{"compound": "amorphous Ga2O3 (a-Ga2O3)", "system": "Ga atom (neighbours O at 1.84, 1.89, 1.91, 1.94 and 2.12 Å; nearest metal Ga at 2.84 Å; 1.95 Å from the defect) at an O vacancy (charge +2; the missing O was bonded to 3 Ga; nearest metals Ga at 1.9 Å, Ga at 1.9 Å, Ga at 2.0 Å, Ga at 3.1 Å and Ga at 3.2 Å)", "method": "r2SCAN ΔSCF", "remark": "not checked against measurements; a learned potential made the glass; without the cell's charged background, about 0.2 eV higher per unit of positive charge", "Ga 2p core-level binding energy shift relative to the Ga average in the defect-free film [eV]": 0.35}
{"compound": "amorphous Ga-Zn-O with Ga:Zn = 1:5", "system": "nearest metal to an H on metal at an O vacancy holding one H (charge -1; with two electrons trapped on metals)", "method": "LAK ΔSCF on r2SCAN geometries", "remark": "not checked against measurements; a learned potential made the glass; without the cell's charged background, about 0.2 eV higher per unit of positive charge; some sites may ionize in a larger cell; most sites are probably less stable than at charge +1", "avg. ΔBE(Ga 2p) (4 Ga sites, vs. mean Ga BE of the defect-free film) [eV]": -0.06, "minimum Ga 2p core-level binding-energy shift over 4 Ga sites (relative to the Ga mean in the defect-free film) [eV]": -0.37, "ΔBE(Ga 2p) relative to the Ga mean in the defect-free film (max of 4 Ga sites) [eV]": 0.47}
{"compound": "a-InGaZnO (In:Ga:Zn = 1:4:1)", "system": "Ga atom (neighbours O at 1.84, 1.88, 1.94 and 1.94 Å; nearest metal Ga at 3.17 Å; 1.95 Å from the defect) at an O vacancy (charge +2; the missing O was bonded to 2 Ga and 2 Zn; nearest metals Ga at 2.0 Å, Zn at 2.4 Å, Ga at 2.8 Å, Zn at 2.9 Å and Zn at 3.3 Å)", "method": "HSE06 ΔSCF on r2SCAN geometries", "remark": "not checked against measurements; a learned potential made the glass; without the cell's charged background, about 0.2 eV higher per unit of positive charge", "Ga 2p core-level binding energy shift relative to the Ga average in the defect-free film [eV]": 0.86}
{"compound": "SiO2 on polar-face GaN", "system": "Ga atom (bonded to 2 O at 1.78 to 1.95 Å and 2 N at 1.92 to 1.93 Å; 2.0 Å from the defect's centre; 0.7 Å into the GaN from the interface at the Ga face (0001) of GaN) at an N vacancy (charge -1; 1.3 Å into the GaN from the interface at the Ga face (0001) of GaN) in a stack", "method": "r2SCAN ΔSCF on HSE06 geometries", "remark": "atoms' shifts narrowly missed their lab check; one small model of the interface; atoms move off their sites", "Ga 2p binding energy minus its average over interior sites of the GaN without the defect [eV]": -0.45}
{"compound": "amorphous Al2O3 on (-201) β-Ga2O3", "system": "Ga atom (bonded to 1 H at 1.57 Å and 3 O at 1.88 to 1.93 Å; bonded to the added H; 0.2 Å into the β-Ga2O3 from the interface) at interstitial H (charge -1; 1.1 Å into the amorphous Al2O3 from the interface) in a stack", "method": "PBEsol ΔSCF on HSE06 geometries", "remark": "atoms' shifts narrowly missed their lab check; one small model of the interface; the glass has partly ordered", "core-level Ga 2p binding-energy shift relative to the mean line inside the β-Ga2O3 without the defect [eV]": -0.96, "initial-state part of the Ga 2p shift (relative to the mean line inside the β-Ga2O3 without the defect) [eV]": -0.71, "final-state (screening) part of the Ga 2p shift (relative to the mean line inside the β-Ga2O3 without the defect) [eV]": -0.25}
{"compound": "a-InGaZnO (In:Ga:Zn = 3:2:1)", "system": "Ga atom (neighbours O at 1.84, 1.90, 1.93 and 1.95 Å; H at 1.69 Å; nearest metal Zn at 2.93 Å; 1.69 Å from the defect) at an O vacancy with one H 6.8 Å away (charge +1; as H on metal; the missing O was bonded to 2 In, 1 Ga and 1 Zn; the metals nearest to the vacant site are Zn at 1.9 Å, In at 1.9 Å, Ga at 2.3 Å, In at 2.5 Å and In at 3.4 Å)", "method": "HSE06 ΔSCF on r2SCAN geometries", "remark": "not checked against measurements; a learned potential made the glass; includes a lasting rearrangement of the glass; without the cell's charged background, about 0.2 eV higher per unit of positive charge", "Ga 2p core-level binding energy shift relative to the Ga average in the defect-free film [eV]": -0.47}
{"compound": "a-InGaZnO (In:Ga:Zn = 2:3:1)", "system": "Ga atom (neighbours O at 1.93, 2.01, 2.05, 2.09 and 2.28 Å; H at 1.54 Å; nearest metal Ga at 3.02 Å; 1.54 Å from the defect) at interstitial H (charge -1; as H on metal; nearest metals Ga at 1.5 Å, Ga at 2.5 Å, Ga at 2.7 Å, In at 2.9 Å and In at 3.2 Å)", "method": "LAK ΔSCF on r2SCAN geometries", "remark": "not checked against measurements; a learned potential made the glass; usually not the lowest form at this charge; without the cell's charged background, about 0.2 eV higher per unit of positive charge", "Ga 2p core-level binding energy shift relative to the Ga average in the defect-free film [eV]": -0.82}
{"compound": "amorphous In-Ga-O with In:Ga = 2:1", "system": "Ga atom (with a share of the trapped electrons; neighbours O at 1.85, 1.85 and 1.88 Å; nearest metal In at 2.64 Å; 2.77 Å from the defect) at interstitial H (charge -1; as a hydroxyl; nearest metals In at 2.5 Å, In at 2.7 Å, In at 2.7 Å, In at 2.7 Å and In at 2.8 Å)", "method": "HSE06 ΔSCF on r2SCAN geometries", "remark": "not checked against measurements; a learned potential made the glass; metals trap two of the electrons, and in HSE06 such forms are almost never as stable as charge +1; includes a lasting rearrangement of the glass; without the cell's charged background, about 0.2 eV higher per unit of positive charge", "Ga 2p core-level binding energy shift relative to the Ga average in the defect-free film [eV]": -0.22}
{"compound": "amorphous In-Ga-O with In:Ga = 1:5", "system": "Ga atom (with a share of the trapped electrons; neighbours O at 1.86, 1.93 and 1.98 Å; nearest metal Ga at 2.44 Å; 1.39 Å from the defect) at an O vacancy with one H 3.0 Å away (charge -1; as H on metal; the missing O was bonded to 3 Ga; the metals nearest to the vacant site are Ga at 1.4 Å, Ga at 1.7 Å, Ga at 2.2 Å, Ga at 3.5 Å and Ga at 3.5 Å)", "method": "LAK ΔSCF on r2SCAN geometries", "remark": "not checked against measurements; a learned potential made the glass; metals trap two of the electrons, and in HSE06 such forms are almost never as stable as charge +1; includes a lasting rearrangement of the glass; without the cell's charged background, about 0.2 eV higher per unit of positive charge", "Ga 2p core-level binding energy shift relative to the Ga average in the defect-free film [eV]": -0.37}
{"compound": "amorphous In-Ga-Zn oxide (In:Ga:Zn = 1:1:4)", "system": "Ga atom (with a share of the trapped electrons; neighbours O at 1.81, 1.84 and 1.87 Å; nearest metal In at 2.65 Å; 2.96 Å from the defect) at interstitial H (charge -1; as a hydroxyl; nearest metals Zn at 2.5 Å, Zn at 2.7 Å, Zn at 2.8 Å, Zn at 2.8 Å and Ga at 3.0 Å)", "method": "HSE06 ΔSCF on r2SCAN geometries", "remark": "not checked against measurements; a learned potential made the glass; metals trap two of the electrons, and in HSE06 such forms are almost never as stable as charge +1; without the cell's charged background, about 0.2 eV higher per unit of positive charge", "Ga 2p core-level binding energy shift relative to the Ga average in the defect-free film [eV]": 0.02}
{"compound": "amorphous InGaZnO4", "system": "Ga atom (neighbours O at 1.88, 1.93, 1.93 and 1.94 Å; H at 1.68 Å; nearest metal Ga at 3.05 Å; 1.68 Å from the defect) at an O vacancy holding one H (charge -1; as H on metal; the missing O was bonded to 1 In, 2 Ga and 1 Zn; nearest metals Zn at 1.9 Å, Ga at 1.9 Å, In at 2.5 Å, Ga at 2.9 Å and Ga at 3.1 Å)", "method": "HSE06 ΔSCF on r2SCAN geometries", "remark": "not checked against measurements; a learned potential made the glass; it may ionize in a larger cell; metals trap two of the electrons, and in HSE06 such forms are almost never as stable as charge +1; includes a lasting rearrangement of the glass; without the cell's charged background, about 0.2 eV higher per unit of positive charge", "Ga 2p core-level binding energy shift relative to the Ga average in the defect-free film [eV]": 0.11}
{"compound": "amorphous In-Ga-Zn oxide (In:Ga:Zn = 1:3:6)", "system": "metal with a share of the trapped electrons at interstitial H (charge -1; with two electrons trapped on metals)", "method": "LAK ΔSCF on r2SCAN geometries", "remark": "not checked against measurements; a learned potential made the glass; without the cell's charged background, about 0.2 eV higher per unit of positive charge; some sites may ionize in a larger cell; some sites include a lasting rearrangement of the glass; most sites are probably less stable than at charge +1", "avg. ΔBE(Ga 2p) (11 Ga sites, vs. mean Ga BE of the defect-free film) [eV]": -0.53, "minimum Ga 2p core-level binding-energy shift over 11 Ga sites (relative to the Ga mean in the defect-free film) [eV]": -0.94, "ΔBE(Ga 2p) relative to the Ga mean in the defect-free film (max of 11 Ga sites) [eV]": -0.31}
{"compound": "amorphous Ga-Zn-O with Ga:Zn = 5:1", "system": "Ga atom (with a share of the trapped electrons; neighbours O at 1.89, 1.94 and 2.00 Å; nearest metal Ga at 2.41 Å; 2.54 Å from the defect) at interstitial H (charge -1; as a hydroxyl; nearest metals Zn at 2.5 Å, Ga at 2.5 Å, Ga at 2.6 Å, Ga at 2.6 Å and Ga at 2.8 Å)", "method": "r2SCAN ΔSCF", "remark": "not checked against measurements; a learned potential made the glass; metals trap two of the electrons; without the cell's charged background, about 0.2 eV higher per unit of positive charge", "Ga 2p core-level binding energy shift relative to the Ga average in the defect-free film [eV]": -0.06}
{"compound": "zinc blende gallium(III) arsenide", "system": "vacancy-Be pair (VAs–BeGa), charge +2, atom: Ga with 3 As at 2.39 to 2.40 Å, 3.0 Å from the defect", "method": "HSE06 ΔSCF on r2SCAN geometries", "remark": "such values missed their lab check, which had only other elements; one k-point can split like atoms by about 0.3 eV", "Ga 2p core-level binding energy shift from the defect-free crystal [eV]": 1.03}
{"compound": "(0001) GaN capped with Al2SiO5", "system": "Ga atom (bonded to 3 N at 1.91 to 1.93 Å and 1 S at 2.23 Å; bonded to the added S; 1.7 Å into the GaN from the interface at the N face (000-1) of GaN) at an N dangling bond (backed by three Ga) with S in place of the N (charge +1; spin moment 1 μB; 0.6 Å into the GaN from the interface at the N face (000-1) of GaN) in a stack", "method": "r2SCAN ΔSCF on HSE06 geometries", "remark": "atoms' shifts narrowly missed their lab check; one small model of the interface; the mean of any spin-split line; its carriers may lie in a trap of the stack's own", "Ga 2p binding energy minus its average over interior sites of the GaN without the defect [eV]": 0.38}
{"compound": "amorphous Ga-Zn-O with Ga:Zn = 1:1", "system": "Ga atom (with a share of the trapped electrons; neighbours O at 1.87, 1.88 and 2.03 Å; H at 1.99 Å; nearest metal Zn at 2.40 Å; 1.72 Å from the defect) at an O vacancy holding one H (charge -1; as H on metal; the missing O was bonded to 2 Ga and 1 Zn; nearest metals Ga at 1.7 Å, Ga at 2.0 Å, Zn at 2.2 Å, Ga at 3.6 Å and Ga at 3.6 Å)", "method": "HSE06 ΔSCF on r2SCAN geometries", "remark": "not checked against measurements; a learned potential made the glass; metals trap two of the electrons; without the cell's charged background, about 0.2 eV higher per unit of positive charge", "Ga 2p core-level binding energy shift relative to the Ga average in the defect-free film [eV]": -0.58}